Within r2SCAN meta-GGA, tetragonal CaAu4Al8Si in I4/mmm, tetragonal is found to have an imaginary dielectric function ε2 (interband only) at 3 eV of 17 and an imaginary dielectric function ε2 (interband only) at 5 eV of 6.6.
Within HSE06 hybrid DFT, monoclinic KCdCoCl5 in C2/c, monoclinic is found to have a theoretical band-gap energy of 4.54 eV.
tetragonal Sr2Pd4In3Sb in P-4m2, tetragonal was studied in r2SCAN meta-GGA, where its mean Bader basin volume V_Bader of Sr equals 20.0 Å3, its mean Bader basin volume V_Bader of Pd equals 25.0 Å3, its mean Bader basin volume V_Bader of In equals 22.6 Å3 and its mean Bader basin volume V_Bader of Sb equals 27.5 Å3.
Within r2SCAN + SOC, orthorhombic germanium telluride in Cmcm, orthorhombic is found to have a valence-band spin-splitting energy of 0.00 meV, a spin-splitting parameter α of the valence band of 0.00 eV Å, an energy separation of the spin-split conduction bands of 0.00 meV and a spin-splitting coefficient α for conduction electrons of 0.00 eV Å.
Within r2SCAN meta-GGA, hexagonal La3Rh2Ga3 in P-62m, hexagonal is found to have an imaginary dielectric function ε2 (interband only) at 3 eV of 12 and an imaginary dielectric function ε2 (interband only) at 5 eV of 5.7.
hexagonal Ta5Ga3B in P6_3/mcm, hexagonal was studied in r2SCAN meta-GGA, where its plasma energy equals 2.68 eV, its Fermi velocity vF (rms) equals 4.15 ×10⁵ m/s, its ρ0 × λ equals 29.4 ×10⁻¹⁶ Ω m², its smallest intraband plasma frequency equals 2.44 eV, its largest principal plasma frequency equals 3.11 eV and its resistivity scaling figure of merit ρλ for the best axis equals 22.5 ×10⁻¹⁶ Ω m².
Rh2Si in Pnma was studied in r2SCAN meta-GGA, where its density of states at the Fermi energy equals 0.75 per eV per atom.
cubic RbNpO3 in Pm-3m, cubic was studied in r2SCAN+U, where its net spin moment equals 0.00 μ_B/atom.
Within r2SCAN meta-GGA, monoclinic Sr2MgZn2 in C2/c, monoclinic is found to have a PDOS(EF) of strontium 4d orbitals per eV per atom of Sr of 1.06 and a PDOS(EF) of zinc 3d orbitals per eV per atom of Zn of 0.005.
tetragonal Ba2Ca4Rh in I4/mmm, tetragonal was studied in r2SCAN meta-GGA, where its site-resolved magnetic moment (Ba) equals 0.09 μB and its site-resolved magnetic moment (Rh) equals 0.11 μB.
EuClF in P4/nmm was studied in r2SCAN meta-GGA, where its bulk modulus equals 56 GPa.
triclinic C18H20CuN2O10S2 in P-1, triclinic was studied in r2SCAN+rVV10, where its absolute value of the nuclear quadrupole coupling constant of copper equals 16.7 MHz, its position of the highest-frequency peak in the copper NQR spectrum equals 9.35 MHz, its Vzz(S) equals -20.6 ×10²¹ V/m², its asymmetry parameter η of the S EFG tensor equals 0.43, its absolute value of the nuclear quadrupole coupling constant of sulfur equals 34.6 MHz and its position of the highest-frequency peak in the sulfur NQR spectrum equals 17.8 MHz.
Within r2SCAN meta-GGA, double perovskite Ba2ScNbO6 is found to have an avg. Bader charge (Ba) of 1.58 e, an avg. Bader charge (Sc) of 2.10 e, an avg. Bader charge (Nb) of 2.84 e and an avg. Bader charge (O) of -1.35 e.
Within r2SCAN meta-GGA, tetragonal LaRuGeF in P4/nmm, tetragonal is found to have an elastic constant C11 of 203 GPa, an elastic constant C12 of 75.6 GPa, an elastic constant C13 of 77.0 GPa, an elastic constant C33 of 120 GPa, an elastic constant C44 of 52.0 GPa and an elastic constant C66 of 66.8 GPa.
Within r2SCAN meta-GGA, orthorhombic Hf6MoZn5 in Cmmm, orthorhombic is found to have an imaginary dielectric function ε2 (interband only) at 3 eV of 19 and an imaginary dielectric function ε2 (interband only) at 5 eV of 7.7.
Within r2SCAN meta-GGA, tetragonal Fe2CoPd9 in P4/mmm, tetragonal is found to have a d ln M/d ln V of 0.08 and a bulk modulus of elasticity of 183 GPa.